Calculated properties

La8P3SeS4 (space group R-3m)
functional: r2SCAN+rVV10
unscreened Drude ħω_p: 4.05 eV
unscreened plasma energy (minimum over polarisation directions): 3.96 eV
lowest bulk plasmon energy: 1.73 eV
width Δ(ħω) of the transparency band above the plasmon: 0.35 eV
solar absorptance αs (opaque): 51 %
luminous transmittance T_lum for a 10 nm thin film: 80 %

Mg₂AgGa₉ (space group P4/mmm)
functional: r²SCAN
unscreened Drude ħω_p: 8.49 eV
unscreened plasma energy (minimum over polarisation directions): 7.76 eV
lowest bulk plasmon energy: 13.64 eV
localised surface plasmon Q factor (−ε1/ε2) for 633 nm light: 2.3
solar absorptance αs (opaque): 12 %
luminous transmittance T_lum for a 10 nm thin film: 12 %

Zr₂SnSiTe₂ (space group P4̄m2)
functional: r²SCAN
unscreened Drude ħω_p: 1.91 eV
unscreened plasma energy (minimum over polarisation directions): 1.02 eV
lowest bulk plasmon energy: 17.36 eV
solar absorptance αs (opaque): 52 %
luminous transmittance T_lum for a 10 nm thin film: 22 %
hyperbolic window width: 0.20 eV

Y₄CuSe₂S (space group P2/m)
functional: r²SCAN
unscreened Drude ħω_p: 2.88 eV
unscreened plasma energy (minimum over polarisation directions): 2.52 eV
lowest bulk plasmon energy: 16.07 eV
localised surface plasmon Q factor (−ε1/ε2) for 633 nm light: 0.11
solar absorptance αs (opaque): 54 %
luminous transmittance T_lum for a 10 nm thin film: 54 %

Sr₂MgIrGa₂ (space group Ibam)
functional: r²SCAN
unscreened Drude ħω_p: 2.54 eV
unscreened plasma energy (minimum over polarisation directions): 2.37 eV
lowest bulk plasmon energy: 11.56 eV
localised surface plasmon Q factor (−ε1/ε2) for 633 nm light: 0.00
solar absorptance αs (opaque): 48 %
luminous transmittance T_lum for a 10 nm thin film: 31 %

YAgZn₂ (space group Cmcm)
functional: r²SCAN
unscreened Drude ħω_p: 4.73 eV
unscreened plasma energy (minimum over polarisation directions): 4.05 eV
lowest bulk plasmon energy: 11.57 eV
localised surface plasmon Q factor (−ε1/ε2) for 633 nm light: 0.54
solar absorptance αs (opaque): 35 %
luminous transmittance T_lum for a 10 nm thin film: 32 %

Mg₅AuIn (space group P4/mmm)
functional: r²SCAN
unscreened Drude ħω_p: 6.03 eV
unscreened plasma energy (minimum over polarisation directions): 5.47 eV
lowest bulk plasmon energy: 10.85 eV
localised surface plasmon Q factor (−ε1/ε2) for 633 nm light: 0.68
solar absorptance αs (opaque): 27 %
luminous transmittance T_lum for a 10 nm thin film: 17 %

Zr3Ni2AuAl3 (space group P-62m)
functional: r²SCAN
unscreened Drude ħω_p: 2.68 eV
unscreened plasma energy (minimum over polarisation directions): 2.10 eV
lowest bulk plasmon energy: 15.67 eV
solar absorptance αs (opaque): 42 %
luminous transmittance T_lum for a 10 nm thin film: 18 %
hyperbolic window width: 0.00 eV